Computed values

Q: What does PBEsol give for a (10-10)-oriented NbTa<sub>2</sub> surface (P-3m1, no. 164) (12.0 Å thick layer)?
A: The density of states within about 0.2 eV of the Fermi level is 1.459 states/eV per atom.